{"formula": "ordered AlP0.2As0.8", "sg": "Imm2", "xc": "PET-MAD-S 1.6 (machine-learned potential)", "average volume per atom [Å³/atom]": 22}
{"formula": "Ga4TeSeS2", "sg": "Cm", "case": "ε_biax = +1% in the (100) plane", "xc": "HSE06+D3(BJ)", "lowest optical phonon frequency at Γ (imaginary shown as negative) [cm⁻¹]": 60.34}
{"formula": "FeSi", "sg": "Pm-3m", "case": "+2% biaxial strain in the (110) plane, other dimensions held", "xc": "TM", "remark": "doubtful", "Fermi velocity averaged over the Fermi surface [10⁵ m/s]": 1.678}
{"formula": "CdZn2S3", "sg": "P3m1", "case": "ε_biax = +0.8% in the (11-20) plane", "xc": "PET-OMAD-S (machine-learned potential)", "κl,avg (300 K) [W m⁻¹ K⁻¹]": 11.06, "phonon thermal conductivity perpendicular to the c-axis at room temperature [W m⁻¹ K⁻¹]": 11.99, "c-axis lattice thermal conductivity at room temperature [W m⁻¹ K⁻¹]": 9.209, "isotopically pure lattice thermal conductivity κ_pure at room temperature, averaged over x, y and z [W m⁻¹ K⁻¹]": 11.67}
{"formula": "ScPtNiZn", "sg": "I-4m2", "xc": "PBEsol", "θD from elastic constants [K]": 318.1}
{"formula": "RuAl7", "sg": "P4/mmm", "xc": "AM05", "average volume per atom [Å³/atom]": 15}
{"formula": "Lu2Mn3NiSn4", "sg": "C222", "case": "on the lattice of Lu2Mn3NiGe4", "xc": "r2SCAN", "remark": "doubtful: a control may not isolate what it is meant to, or may not be quite as described", "net magnetization [μ_B/atom]": 0.7}
{"formula": "Fe4Pt5", "sg": "I4/mmm", "xc": "mBEEF", "density of states within about 0.2 eV of the Fermi energy [states/eV per atom]": 0.906, "DOS spin polarization near EF [%]": -55.32, "maximum spin magnetic moment on a single atom [μ_B]": 3.220}
{"formula": "CuGa3P2Se2", "sg": "P-4m2", "xc": "LDA", "average volume per atom [Å³/atom]": 21}
{"formula": "PbAs2Te4", "sg": "R-3m", "xc": "rVV10", "remark": "without LO-TO splitting", "highest-frequency Γ mode without LO–TO splitting [cm⁻¹]": 173}
{"formula": "Ti2ZrVGe2", "sg": "P-4m2", "xc": "PBEsol", "average volume per atom [Å³/atom]": 16}
{"formula": "Pb6S5Se", "sg": "C2/m", "xc": "r2SCAN", "lowest optical phonon frequency at Γ (imaginary shown as negative) [cm⁻¹]": 24.00}
{"formula": "Rb2NaIrCl6", "sg": "I4/m", "xc": "PBEsol", "bulk modulus [GPa]": 24}
{"formula": "In6BiSb2Te2Se", "sg": "C2/m", "xc": "LDA", "theoretical band gap [eV]": 0.0}
{"formula": "D03 Fe3Si", "xc": "MACE-MPA-0 (machine-learned potential)", "lowest optical phonon frequency at Γ (imaginary shown as negative) [cm⁻¹]": 191.6}
{"formula": "KSrSb", "sg": "P63/mmc", "xc": "LDA", "orientationally averaged effective hole mass (harmonic average) [mₑ]": 0.131}
{"formula": "La3CoSn", "sg": "Pm-3m", "case": "+0.8% biaxial strain in the (111) plane", "xc": "PBEsol", "theoretical band gap [eV]": 0.0}
{"formula": "gamma-H2CdO2", "xc": "r2SCAN+D3(BJ)-ATM", "⟨ε∞⟩": 3.235, "isotropically averaged refractive index n(λ → ∞)": 1.798, "observed": "H2CdO2 (P-3m1): refractive index = 1.7 (at 589 nm, least principal value)"}
{"formula": "MnHg3Se4", "sg": "P-42m", "xc": "HISS", "orientationally averaged effective hole mass (harmonic average) [mₑ]": 0.225, "maximum spin magnetic moment on a single atom [μ_B]": 4.600}
{"formula": "MgSnF6", "sg": "Fm-3m", "xc": "r2SCAN0", "theoretical band gap [eV]": 8.9}
{"formula": "TaNi2Ge3", "sg": "P4/mmm", "xc": "HSE06", "average volume per atom [Å³/atom]": 14}
{"formula": "RhPdO2 delafossite", "case": "-2% uniaxial deformation along [11-20]", "xc": "HSE06", "density of states within about 0.2 eV of the Fermi energy [states/eV per atom]": 0.089, "strain energy [meV atom⁻¹]": 3.082, "σ (uniaxial, tension positive) [GPa]": -4.151}
{"formula": "V4MoC4", "sg": "I4/m", "xc": "HSE06", "theoretical band gap [eV]": 0.0}
{"formula": "BaCoNiAs2", "sg": "I-4m2", "xc": "SevenNet-0 (machine-learned potential)", "arithmetic mean of the Voigt and Reuss shear moduli [GPa]": 20.69, "isotropic Young's modulus in the Voigt–Reuss–Hill (VRH) scheme [GPa]": 56.43, "C11 [GPa]": 111.9, "C12 [GPa]": 43.89, "C13 [GPa]": 60.28, "C33 [GPa]": 74.64}